Calculated properties

When Ag₃Ga₃Al₂ (C2/m) is calculated with r²SCAN, the formation energy is 0.10 eV per atom.

We ran r²SCAN on Ca₂ZrTiO₆ (P2₁/c) and found that its elastic constant (C44) is 108 GPa, its elastic constant (C55) is 93.1 GPa, its elastic constant (C66) is 104 GPa, its elastic constant (C15) is 1.6 GPa, its elastic constant (C25) is 6.8 GPa and its elastic constant (C35) is -7.6 GPa.